Computed values

With r²SCAN, we obtain for Co3IrAl3Ga [Pmmm] an average nearest-neighbor distance around Ga (CN = 8) of 2.484 Å.